Simulation summary

| Formula | System | Functional | Remark | log10 of the bimolecular rate constant in cm³/(molecule·s) at 100 °C (high-pressure limit) | log10 of the bimolecular rate constant in cm³/(molecule·s) at 200 °C (high-pressure limit) | log10 of the bimolecular rate constant in cm³/(molecule·s) at 300 °C (high-pressure limit) | log10 of the bimolecular rate constant in cm³/(molecule·s) at 400 °C (high-pressure limit) |
|---|---|---|---|---|---|---|---|
| gas-phase reaction MoOF4 + SiH(OSiH3)3 → Mo(Si(OSiH3)3)(OH)F4 | second reactant: a molecular model of a hydride; surface modeled: silica | transition-state theory with Eckart tunneling on PW6B95-D3(BJ)//ωB97X-D3(BJ) | not checked against measurements | -43.7 | -37.8 | -33.8 | -31.0 |